First-principles data

Q: What does PBEsol give for Ag3AlGa2S6 (space group P31c)?
A: The hole effective mass m_h* harmonically averaged over directions is 0.575 mₑ.

Q: What does PBEsol give for orthorhombic CdBe4S3Te2 (space group Imm2)?
A: The hole effective mass m_h* harmonically averaged over directions is 0.433 mₑ.

Q: What does r2SCAN give for SiO2 (space group P6222) (+1.6% uniaxial strain along [0001], other dimensions held) (remark: doubtful)?
A: The hole effective mass m_h* harmonically averaged over directions is 2.591 mₑ.

Q: What does r²SCAN+rVV10 give for monoclinic C5FeS5 (space group C2/c) (at 6 GPa)?
A: The hole effective mass m_h* harmonically averaged over directions is 1.121 mₑ.

Task: estimate the r2SCAN result for CoNb2O6 (space group P42/mnm) (remark: doubtful).
Answer: hole effective mass m_h* harmonically averaged over directions 3.543 mₑ

Q: What does vdW-DF-cx give for monoclinic Sb2Ga2S5Se (space group C2)?
A: The hole effective mass m_h* harmonically averaged over directions is 0.752 mₑ.

Q: What does r2SCAN give for trigonal Cd3Be5S4Se4 (space group P3m1) (at 4 GPa)?
A: The hole effective mass m_h* harmonically averaged over directions is 0.437 mₑ.

Q: What does r2SCAN give for SbTaO4 (space group Cmc21) (remark: doubtful)?
A: The hole effective mass m_h* harmonically averaged over directions is 1.703 mₑ.

Task: estimate the OFR2 result for monoclinic Mo3S4Se2 (space group Cm) (+1.5% biaxial strain in the (001) plane).
Answer: hole effective mass m_h* harmonically averaged over directions 0.875 mₑ

Q: What does HSE06+D3(BJ) give for monoclinic C5H4F2OS2 (space group C2/c) (remark: doubtful)?
A: The hole effective mass m_h* harmonically averaged over directions is 3.765 mₑ.

Task: estimate the PBEsol result for Ga5AlP2As4 (space group Pmm2) (+1.8% shear strain between [010] and [001]).
Answer: hole effective mass m_h* harmonically averaged over directions 0.155 mₑ, strain energy 1.256 meV per atom and shear stress 1.035 GPa

Task: estimate the PBEsol result for tetragonal PtS (space group P42/m) (+2.25% shear strain between [100] and [001]) (remark: doubtful: the gap is so narrow that the bands may be inverted).
Answer: hole effective mass m_h* harmonically averaged over directions 0.622 mₑ

Q: What does r²SCAN+D3(BJ) give for monoclinic C25H23NS (space group C2)?
A: The hole effective mass m_h* harmonically averaged over directions is 4.481 mₑ.

Q: What does r²SCAN+D3(BJ)+SOC give for monoclinic Na5NpO6 (space group C2/m) (+2.25% biaxial strain in the (100) plane, other dimensions held) (remark: doubtful)?
A: The hole effective mass m_h* harmonically averaged over directions is 6.732 mₑ.

Task: estimate the r2SCAN result for LaZrNO2 (space group Imma) (remark: doubtful).
Answer: hole effective mass m_h* harmonically averaged over directions 0.524 mₑ

Task: estimate the r2SCAN result for tetragonal Sr3Sc2Cu2O5Se2 (space group I4/mmm).
Answer: hole effective mass m_h* harmonically averaged over directions 0.954 mₑ

Task: estimate the vdW-DF2 result for chalcopyrite AgAlS2 (+4.5% shear strain between [110] and [001]).
Answer: hole effective mass m_h* harmonically averaged over directions 1.428 mₑ, strain energy 3.657 meV per atom and shear stress 1.141 GPa

Q: What does revTPSS give for rhombohedral ZnGeS3 (space group R-3)?
A: The hole effective mass m_h* harmonically averaged over directions is 0.461 mₑ.

Q: What does r2SCAN give for TaCoSi (space group R-3m) (remark: doubtful: the gap is so narrow that the bands may be inverted)?
A: The hole effective mass m_h* harmonically averaged over directions is 1.263 mₑ.

Q: What does HSE06+D3 give for triclinic C6H5FN2 (space group P-1) (at 4 GPa) (remark: doubtful)?
A: The hole effective mass m_h* harmonically averaged over directions is 3.769 mₑ.

Task: estimate the HSE06 result for tetragonal LiGaSe2 (space group P-4m2) (remark: doubtful).
Answer: hole effective mass m_h* harmonically averaged over directions 0.514 mₑ

Task: estimate the PBEsol result for beta-Al2TiO5 (space group Cmcm) (-1% uniaxial strain along [001]).
Answer: hole effective mass m_h* harmonically averaged over directions 1.010 mₑ, strain energy 0.857 meV per atom and uniaxial tensile stress (negative in compression) -2.493 GPa

Q: What does LDA give for tetragonal CuPS3 (space group P42/mnm)?
A: The hole effective mass m_h* harmonically averaged over directions is 1.193 mₑ.

Q: What does LDA give for CaHgPH (space group P63mc)?
A: The hole effective mass m_h* harmonically averaged over directions is 0.358 mₑ.

Task: estimate the rVV10 result for monoclinic C4Cl6 (space group C2/m) (at 3 GPa).
Answer: hole effective mass m_h* harmonically averaged over directions 1.317 mₑ

Q: What does optB88-vdW give for Cu2AlInO4 (space group R-3m) (remark: doubtful)?
A: The hole effective mass m_h* harmonically averaged over directions is 1.366 mₑ.

Task: estimate the HSE06+D3 result for C8H20AuF6N4P (space group C2/m) (at 4 GPa) (remark: doubtful).
Answer: hole effective mass m_h* harmonically averaged over directions 2.601 mₑ

Q: What does PBEsol give for Pb4S2SeTe (space group P3m1)?
A: The hole effective mass m_h* harmonically averaged over directions is 0.487 mₑ, the elastic stiffness constant C11 is 48.53 GPa, the elastic stiffness constant C12 is 52.62 GPa, the elastic stiffness constant C13 is 16.87 GPa and the elastic stiffness constant C33 is 25.16 GPa.

Task: estimate the rev-vdW-DF2 result for Si2H2Cl4 (space group P21/c) (remark: doubtful).
Answer: hole effective mass m_h* harmonically averaged over directions 6.280 mₑ

Q: What does SCAN give for tetragonal InGa2AlSb4 (space group I-4)?
A: The hole effective mass m_h* harmonically averaged over directions is 0.060 mₑ.

Q: What does r2SCAN give for Ag3LaGa2O6 (space group C2/m) (-2% uniaxial strain along [100]) (remark: doubtful)?
A: The hole effective mass m_h* harmonically averaged over directions is 1.347 mₑ.

Task: estimate the rSCAN result for triclinic CH2As4 (space group P1).
Answer: hole effective mass m_h* harmonically averaged over directions 0.919 mₑ